Calculated properties

## ZrAuAl (#194)
PET-OMAD-S (machine-learned potential) results
atomic volume: 17.9 Å³ per atom

## Ca3GaN (#221)
r2SCAN results
atomic volume: 22.8 Å³ per atom

## Ge3S2Se (#15)
PBEsol results
atomic volume: 19.8 Å³ per atom

## Cd3HgS3Se (#6)
HSE06 results
atomic volume: 26.5 Å³ per atom

## MgAg2SiS4 (#82)
HSE06 results
atomic volume: 21.8 Å³ per atom

## In3AlP2As2 (Amm2), +1.5% uniaxial strain along [001]
r2SCAN results
atomic volume: 25.7 Å³ per atom

## Ti2MoZr6N3 (C2/m), -1% uniaxial strain along [010]
r2SCAN+rVV10 results
atomic volume: 16.7 Å³ per atom

## CaLa2Ir (#160), at 2 GPa
PET-OMat-S (machine-learned potential) results
atomic volume: 34.7 Å³ per atom

## Cs2Rb2OAt2 (#139)
HSE06 results
atomic volume: 46.1 Å³ per atom

## WTiC2 (#174)
optB86b-vdW results
atomic volume: 11.2 Å³ per atom

## Ni3In (Pm-3m)
HSE06 results
atomic volume: 12.9 Å³ per atom

## CdHgZn2S4 (#8), -0.75% uniaxial strain along [010]
MACE-MPA-0+D3(BJ) (machine-learned potential) results
atomic volume: 22.3 Å³ per atom